LAK ΔSCF on r2SCAN geometries run on a-InGaZnO (In:Ga:Zn = 5:1:6), In atom (with a share of the trapped electrons; neighbours O at 2.12, 2.24, 2.33 and 2.45 Å; nearest metal In at 2.99 Å; 2.13 Å from the defect) at an O vacancy holding one H (charge -1; as H on metal; the missing O was bonded to 4 In; nearest metals In at 1.5 Å, In at 2.1 Å, In at 2.2 Å, In at 2.5 Å and Zn at 3.7 Å) (remark: not checked against measurements; a learned potential made the glass; it may ionize in a larger cell; metals trap two of the electrons, and in HSE06 such forms are almost never as stable as charge +1; without the cell's charged background, about 0.2 eV higher per unit of positive charge) finished: core-level In 3d binding-energy shift (relative to its element's mean in the defect-free film) = -0.51 eV
HSE06 ΔSCF on r2SCAN geometries run on a-InGaZnO (In:Ga:Zn = 3:1:1), In atom (neighbours O at 2.06, 2.12, 2.12, 2.14 and 2.18 Å; nearest metal Zn at 3.02 Å), sample 6, generated by quenching, no defect introduced (remark: not checked against measurements; a learned potential made the glass) finished: core-level In 3d binding-energy shift (relative to its element's mean in the defect-free film) = -0.06 eV